Calculated properties

Within r2SCAN+U, Gd<sub>3</sub>Fe<sub>4</sub>CmO<sub>12</sub> (space group Pm, #6) is found to have an average atomic basin volume of gadolinium from Bader analysis of 14.0 Å^3, an average atomic basin volume of iron from Bader analysis of 7.3 Å^3, an average Bader volume of Cm of 16.1 Å^3 and an average atomic basin volume of oxygen from Bader analysis of 12.1 Å^3.
Within DFT (r2SCAN), Ca<sub>3</sub>RhIn (space group Fmmm, #69) is found to have an average atomic basin volume of calcium from Bader analysis of 16.2 Å^3, an average atomic basin volume of rhodium from Bader analysis of 38.7 Å^3 and an average atomic basin volume of indium from Bader analysis of 47.5 Å^3.
Within DFT (r2SCAN), Gd2Si2O7 (space group P-1) is found to have an average atomic basin volume of gadolinium from Bader analysis of 14.3 Å^3, an average atomic basin volume of silicon from Bader analysis of 2.8 Å^3 and an average atomic basin volume of oxygen from Bader analysis of 14.5 Å^3.
Within DFT (r2SCAN), TiCoZn<sub>2</sub> (space group P2<sub>1</sub>/m, #11) is found to have an average atomic basin volume of titanium from Bader analysis of 10.2 Å^3, an average atomic basin volume of cobalt from Bader analysis of 15.1 Å^3 and an average atomic basin volume of zinc from Bader analysis of 14.3 Å^3.
PdCu<sub>5</sub>Zn<sub>6</sub> (space group Cmmm, #65) was studied in DFT (r2SCAN), where its average atomic basin volume of palladium from Bader analysis equals 16.8 Å^3, its average atomic basin volume of copper from Bader analysis equals 12.7 Å^3 and its average atomic basin volume of zinc from Bader analysis equals 12.1 Å^3.
Mg<sub>5</sub>Au<sub>6</sub> (space group Immm, #71) was studied in DFT (r2SCAN), where its average atomic basin volume of magnesium from Bader analysis equals 5.7 Å^3 and its average atomic basin volume of gold from Bader analysis equals 28.5 Å^3.
Within DFT (r2SCAN), ScZrAuZn (space group Pmm2, #25) is found to have an average atomic basin volume of scandium from Bader analysis of 11.3 Å^3, an average atomic basin volume of zirconium from Bader analysis of 16.6 Å^3, an average atomic basin volume of gold from Bader analysis of 26.7 Å^3 and an average atomic basin volume of zinc from Bader analysis of 21.4 Å^3.
Sr<sub>2</sub>YScSe<sub>4</sub> (space group P2/m, #10) was studied in r2SCAN+rVV10, where its average atomic basin volume of strontium from Bader analysis equals 18.9 Å^3, its average atomic basin volume of yttrium from Bader analysis equals 15.9 Å^3, its average atomic basin volume of scandium from Bader analysis equals 12.4 Å^3 and its average atomic basin volume of selenium from Bader analysis equals 34.5 Å^3.
YAuSb (space group P6<sub>3</sub>/mmc, #194) was studied in DFT (r2SCAN), where its average atomic basin volume of yttrium from Bader analysis equals 16.4 Å^3, its average atomic basin volume of gold from Bader analysis equals 25.6 Å^3 and its average atomic basin volume of antimony from Bader analysis equals 31.8 Å^3.
Within r2SCAN+rVV10, ordered Tl<sub>2</sub>Te<sub>0.5</sub>Se<sub>2.5</sub> (space group I4/m, #87) is found to have an average atomic basin volume of thallium from Bader analysis of 25.9 Å^3, an average atomic basin volume of tellurium from Bader analysis of 25.2 Å^3 and an average atomic basin volume of selenium from Bader analysis of 28.8 Å^3.
Within r2SCAN+U, RbV(HPO3)2 (space group Cmc21) is found to have an average atomic basin volume of rubidium from Bader analysis of 25.6 Å^3, an average atomic basin volume of vanadium from Bader analysis of 7.9 Å^3, an average atomic basin volume of hydrogen from Bader analysis of 8.9 Å^3, an average atomic basin volume of phosphorus from Bader analysis of 3.6 Å^3 and an average atomic basin volume of oxygen from Bader analysis of 15.7 Å^3.
LaPdPt<sub>2</sub>Ga<sub>2</sub> (space group Cmmm, #65) was studied in DFT (r2SCAN), where its average atomic basin volume of lanthanum from Bader analysis equals 21.4 Å^3, its average atomic basin volume of palladium from Bader analysis equals 18.8 Å^3, its average atomic basin volume of platinum from Bader analysis equals 21.9 Å^3 and its average atomic basin volume of gallium from Bader analysis equals 12.9 Å^3.